crystal & space group & functional & dip position in the reflection spectrum [nm] & reflectivity at the dip [%] \\
\hline
Al$_{20}$ScV$_{2}$ & Fd-3m & DFT (r2SCAN) & 540 & 63 \\
BaGaGeRh$_{2}$ & I4mm & DFT (r2SCAN) & 530 & 44 \\